When tetragonal ordered GeS0.8Te0.2 in I-4m2, #119 is calculated with DFT (PBEsol), the lowest optical-branch frequency at the BZ center (negative for an imaginary mode) is -64.83 cm-1.
We ran r2SCAN meta-GGA on cubic KF in Fm-3m, #225 (+0.8% isotropic strain within the (111) plane) and found that its energy relative to the unstrained structure is 0.180 meV atom⁻¹ and its half-trace of the in-plane stress tensor (compression negative) is 0.394 GPa.
We ran DFT (PBEsol) on rhombohedral YMn2Cu in R3m, #160 and found that its D_calc is 6.790 g/cm^3, its average nearest-neighbor distance is 2.444 Å, its unit cell dimension c is 15.10 Å and its average distance from the Cu site to its 6 nearest neighbors is 2.439 Å.
We ran r2SCAN-L on trigonal TiAgAl3 in P3m1, #156 and found that its density of electronic states g(E) within roughly 0.2 eV on either side of the Fermi level is 0.626 states/eV per atom.
We ran optB88-vdW on tetragonal ordered Rb0.5K0.5SrSb in P4mm, #99 and found that its average volume per atom is 44.4 Å3/atom.
We ran PET-OMAD-S (machine-learned potential) on orthorhombic Zr4RuCu in Cmmm, #65 (+1% (100) biaxial strain, out-of-plane dimension fixed) and found that its energy relative to the unstrained structure is 3.145 meV atom⁻¹ and its half-trace of the in-plane stress tensor (compression negative) is 2.611 GPa.
When PtBiTe in Pmn21 (+2.4% uniaxial strain along [001], other dimensions held) is calculated with r2SCAN meta-GGA, the average nearest-neighbor distance is 2.781 Å, the smallest first-neighbour distance of platinum is 2.770 Å and the longest Pt bond length in the first coordination shell is 2.831 Å.
We ran r2SCAN+D3(BJ)-ATM on tetragonal Rh2Cu3 in I4/mmm, #139 (remark: doubtful) and found that its magnetic moment per atom is 0.34 μ_B/atom.
When rhombohedral Sc2SeP in R-3m, #166 is calculated with HISS (remark: without LO-TO splitting), the highest optical phonon frequency at Γ is 361 cm-1.
When trigonal In2AlPAs2 in P3m1, #156 is calculated with DFT (PBEsol), the average volume per atom is 25.4 Å3/atom.
We ran r2SCAN meta-GGA on rhombohedral Li4ZnN2 in R-3m, #166 and found that its theoretical minimum direct band gap is 2.408 eV.
We ran DFT (PBEsol) on rhombohedral Mg2BiSbO6 in R-3, #148 and found that its theoretical band-gap energy is 2.45 eV.
We ran DFT (PBEsol) on RbSiH2 in C2 and found that its electron band mass is 0.49 m_e.
When tetragonal CuZr2As3 in P-4m2, #115 is calculated with HSE06 hybrid DFT (remark: without LO-TO splitting), the highest optical phonon frequency at Γ is 258 cm-1.
When tetragonal LaYV2O8 in I-4, #82 is calculated with SOGGA, the average volume per atom is 12.3 Å3/atom.
We ran r2SCAN meta-GGA on InBP2 in R3m and found that its lattice parameter along the a axis is 3.671 Å, its unit cell dimension c is 18.81 Å, its D_calc is 4.255 g/cm^3, its average nearest-neighbor distance is 2.129 Å, its smallest first-neighbour distance of phosphorus is 1.938 Å and its longest P bond length in the first coordination shell is 2.205 Å.